Simulation summary

According to HSEsol, FeSi<sub>2</sub> in P4/mmm (under uniaxial strain of +1% in the [001] direction) has a lowest optical phonon at the zone centre (negative if imaginary) of 235.4 cm⁻¹.
According to DFT-PBEsol, SrLa<sub>2</sub>Ga<sub>3</sub> in P4/mmm has a lowest optical phonon at the zone centre (negative if imaginary) of 53.62 cm⁻¹.
According to DFT-HSE06, TiCoMo in Imma has a lowest optical phonon at the zone centre (negative if imaginary) of 53.40 cm⁻¹.
At the DFT-r2SCAN level, wolframite-type MgWO<sub>4</sub> shows a lowest optical phonon at the zone centre (negative if imaginary) of 97.73 cm⁻¹.